With LDA, we obtain for ordered NaCl₀.₅Br₀.₅ (space group P4/mmm) a formation energy of -1.80 eV per atom.

Calculations on Sc2CO (space group P3m1) (on the lattice of Ga2CO) with SevenNet-0 (machine-learned potential) (remark: without LO-TO splitting) yield a highest zone-center phonon of 646 cm⁻¹.

With r²SCAN, we obtain for Sr₃Ga₂CrO₈ (space group P2₁) a magnetic moment of 0.00 μB per atom.

With PET-MAD-S 1.6+D3(BJ) (machine-learned potential), we obtain for MgSnO₂ (space group P2₁/m) (+1.2% shear, axes [001] and [010]) an energy relative to the unstrained cell of 0.512 meV/atom and a shear stress of 0.810 GPa.

With PET-OMat-S (machine-learned potential), we obtain for V6PN2 (space group P-31c) a formation energy of -0.70 eV per atom.

With PET-OMat-S (machine-learned potential), we obtain for Ti4NiP (space group P4/mcc) a formation energy of -0.63 eV per atom.

With LDA, we obtain for MoMnP2 (space group P-3m1) (on the lattice of CrMnP2) a density of states within about 0.2 eV of the Fermi level of 0.449 states/eV per atom, a mean Fermi velocity of 3.943 10⁵ m/s, a spin polarisation near the Fermi level of -0.88 % and a largest spin moment on one atom of 1.234 μB.

With SevenNet-0 (machine-learned potential), we obtain for LaTiFe₄Si₄ (space group C2/m) a formation energy of -0.58 eV per atom.

With PBE, we obtain for Sr2SbNbO6 (space group Pmm2) (remark: doubtful: it includes the strain energy of another functional's geometry) a formation energy of -2.30 eV per atom.

With PBEsol, we obtain for HfWCAl (space group R3m) a density of 11.39 g/cm³, a mean distance to the nearest neighbour of 2.312 Å, a lattice constant a of 3.107 Å, a lattice constant c of 21.00 Å and a mean distance from the Al site to its 6 nearest neighbours of 2.910 Å.

With PBEsol, we obtain for Zn3TeO6 (space group R3) (-3.6% biaxial strain in the (0001) plane, other dimensions held) a mean distance to the nearest neighbour of 1.931 Å, a shortest distance from Te to its first shell of neighbours of 1.908 Å and a longest distance from Te to its first shell of neighbours of 1.939 Å.

Calculations on PtSnV2Se8 (space group P3m1) (+2% biaxial strain in the (0001) plane) with rev-vdW-DF2 yield a magnetic moment of 0.20 μB per atom.